[r²SCAN+SOC] cubic CuRhIrSi (F4̄3m), neutral Cu-on-Rh antisite defect (CuRh), 32-atom cell (remark: doubtful: the average over energy may be far from the value at the Fermi level itself, and can even change the other way): electronic DOS in a window of about ±0.4 eV centered on the Fermi energy = 0.343 states/eV per atom
[MS-PBEl] cubic InMnV₆ (Pm3̄), neutral vanadium-on-Mn antisite defect, 32-atom cell, from the pure elements (remark: doubtful: it includes the strain energy of another functional's geometry): energy of formation = 0.17 eV
[HSE06] WAlO4 (Cmmm), B substituting for O (next to 1 Al and 2 W), 25% B: electronic DOS in a window of about ±0.4 eV centered on the Fermi energy = 0.051 states/eV per atom
[r²SCAN+rVV10] rock-salt SnSe, Rh replacing Sn (RhSn), 1 in 27 (remark: doubtful: the moment doesn't fit the electron count, so bands are partly filled on this k-mesh): total spin moment per cell = 2.002 Bohr magnetons, maximum local spin moment = 1.349 Bohr magnetons
[HSE06] orthorhombic RbFr₄Br₅ (Immm), (100) surface, 10.2 Å film: electron affinity χ = 1.47 eV
[r2SCAN] orthorhombic EuLiO₂ (Pnma), (100) surface, 11.3 Å film: E_surf = 1.18 J/m^2
[HSE06] monoclinic Sc₄BBrCl₄ (C2/m), (010) surface, 7.1 Å film (remark: doubtful: it includes the strain energy of another functional's geometry): E_surf = 0.92 J/m^2
[rVV10] Zr2Pt2GaAl (P-6m2), Hg substituting for Ga, 1 in 6: electronic DOS in a window of about ±0.4 eV centered on the Fermi energy = 0.647 states/eV per atom
[r2SCAN] tetragonal AuAgYMg (I4/mmm): V/N = 20.6 Å3/atom
[MACE-MPA-0 (machine-learned potential)] monoclinic WNbHf₂C₄ (C2/m): V/N = 11.6 Å3/atom
[LDA] orthorhombic Zn₂Cl₃Br (Pmm2), S replacing Cl (SCl) (site 3 of 3), 1 in 12: total spin moment per cell = 0.999 Bohr magnetons, maximum local spin moment = 0.423 Bohr magnetons
[LDA] orthorhombic Ag₃PS₄ (Pmn2₁), Co replacing Ag (CoAg) (site 2 of 2), 1 in 12 (remark: doubtful: it includes the strain energy of another functional's geometry): ΔE_sub = 0.71 eV